Simulation summary

Compound  Symmetry  Method  Result
SrIBr  Pbcm  a symmetry test for piezoelectricity  size of the longitudinal piezoelectric coefficient d along c 0.0 pC/N; largest coupling of a longitudinal thickness vibration 0.0 %; largest longitudinal piezoelectric strain coefficient 0.0 pC/N; largest longitudinal piezoelectric stress coefficient 0.00 C/m²; largest transverse coefficient e31,f of a clamped film 0.00 C/m²; largest longitudinal piezoelectric voltage coefficient 0 mV m/N
BaTb2MgO5  Immm  PBEsol, quasi-harmonic to first order  mean linear thermal expansion at 300 K by PBEsol 13.2 10⁻⁶/K; mean linear thermal expansion from 300 to 1000 K by PBEsol 14.5 10⁻⁶/K; mean Grüneisen parameter at 300 K by PBEsol 2.11; thermal pressure coefficient at 300 K by PBEsol 5.27 MPa/K
BaGeTeO6  P312  r2SCAN, for one domain at 0 K  size of the longitudinal piezoelectric coefficient d along c 0.0 pC/N
CdAlCl4  P-3  r2SCAN  calculated band gap 3.3 eV